First-principles data

| compound | symmetry | case | functional | remark | volume [Å³ per atom] |
|---|---|---|---|---|---|
| SnGe2SeTe2 | P-3m1 | +3% (11-20) biaxial strain | r2SCAN meta-GGA | - | 28.0 |
| La2Au3Al4Ge | P-4m2 | [100] axis strained uniaxially by -2% | r2SCAN meta-GGA | - | 20.5 |
| Sb3Se4 | P63/m | - | HSE06 hybrid DFT | - | 27.9 |
| PtFe5 | C2/m | spins ferromagnetic | r2SCAN meta-GGA | - | 12.5 |
| MoRu2Al6 | Fmmm | +1% (001) biaxial strain | DFT (PBEsol) | - | 14.3 |
| HgGe2O5 | P-1 | - | r2SCAN meta-GGA | - | 11.8 |
| MoCo3NiSi7 | Pmm2 | - | r2SCAN meta-GGA | - | 13.0 |
| In3B3N4Sb2 | Amm2 | - | rev-vdW-DF2 | - | 18.2 |
| Ba4PbSeI2 | P2/m | -3% (001) biaxial strain | WC | - | 40.1 |
| HfNb4Se7Te3 | P3m1 | - | rev-vdW-DF2 | - | 23.6 |
| TiCu3 | Pm-3m | - | HSE06 hybrid DFT | doubtful | 13.7 |
| Y3Ru2In | P4/mmm | - | HSE06 hybrid DFT | - | 21.8 |